Calculated properties

| Compound | Space group | Functional | Result |
|---|---|---|---|
| rhombohedral ordered Sc0.8Al0.2N | No. 166 | DFT (PBEsol) | mean atomic volume 10.6 Å^3/atom |
| orthorhombic Ba2ScNbO6 | No. 25 | r2SCAN meta-GGA | CBM effective mass 0.86 m₀ |